Simulation summary

| Crystal | Symmetry | Theory | Remark | Enthalpy of formation [eV/atom] |
|---|---|---|---|---|
| AlGa<sub>3</sub>PSb<sub>3</sub> | R3m, #160 | OFR2 | doubtful: it includes the strain energy of another functional's geometry | -0.21 |
| Ba2AgCd4Al3 | P-4m2 | MACE-MPA-0 (machine-learned potential) | - | -0.20 |